crystal, symmetry, case, functional, result
LaZrBr2, R3m, "nanosheet, 2-layer stack", PBE+D3(BJ), average distance from each atom to its closest neighbor 2.915 angstrom; thickness between the outermost atoms 16.51 angstrom; mean interlayer spacing ⟨d⟩ 9.809 angstrom
SnTiO4, I41md, "(110) surface, 9.5-Å-thick slab", rigid-ion Morse (force field), surface energy 1.97 J m-2